First-principles data

crystal; case; theory; remark; bilayer binding energy [J m⁻²]
Ge2SeTe; nanosheet, bilayer, twist angle 180°, Se above subsurface Ge; DFT-LDA; -; 0.383
indium(I) oxide; nanosheet, bilayer, 180° twist, In on top of In; rev-vdW-DF2; doubtful; 0.382
In2SeS; nanosheet, two monolayers in the same orientation, sulfur above selenium; r2SCAN+D3(BJ); -; 0.151
GaTeSiAs; sheet, two layers, turned 180°, Te over As; PBEsol+D3(BJ); -; 0.343
Te2Se; nanosheet, bilayer, parallel stacking, Te over Te; r2SCAN+D3(BJ); doubtful: a label or description may not fit the structure that was computed; 0.345
Sb2S2Te; nanosheet, two monolayers in the same orientation, sulfur above tellurium; r2SCAN+rVV10; -; 0.291
Ga2TeSe; nanosheet, bilayer, 180° twist, Se on top of Te; PET-MAD-S 1.6+D3(BJ) (machine-learned potential); -; 0.165
HgSnSe2; nanosheet, bilayer, parallel stacking, Se over Se; DFT-LDA; -; 0.145
silicon disulfide; nanosheet, bilayer, 180° twist, S on top of S; PET-OMat-S+D3(BJ) (machine-learned potential); -; 0.210
AlGaSeS; nanosheet, two monolayers in the same orientation, selenium above sulfur; rVV10; -; 0.205